a-SiO2 with a surface OH coverage of 4.1 per nm², reaction Ru(tmm)(CO)3 → Ru(tmm)(CO)2* + CO (Ru(tmm)(CO)3 = tricarbonyl(trimethylenemethane)ruthenium) at a full inhibitor layer of (3-aminopropyl)triethoxysilane (bound by APTES + H* → SiC7H18NO2* + C2H6O; 1.4 per nm²), 1.45 nm² cell, gas at 10 Pa by transition-state theory on rev-vdW-DF2//r2SCAN+rVV10 (remark: not checked against measurements; from a constrained structure, not a true saddle; one patch of a glass that a learned potential made; other bonds change too; the slab has a lower form; with estimated vibrations) → base-10 logarithm of the per-site net rate in s⁻¹ at 150 °C, assuming no competing reactions -23.2, base-10 logarithm of the per-site net rate in s⁻¹ at 250 °C, assuming no competing reactions -19.1, base-10 logarithm of the per-site net rate in s⁻¹ at 350 °C, assuming no competing reactions -16.3